Q: What does hybrid DFT (HSE06) give for F on O's site next to interstitial F in alpha-quartz SiO2 [P3221] (charge -1, spin 1/2, about C1 symmetry, nucleus: O with 2 Si at 1.61 to 1.65 Å, 1.65 Å from the atom with the most spin) (remark: this charge is never the stable one)?
A: The atomic p spin population ρ_p (PAW sphere) is 0.017 electrons.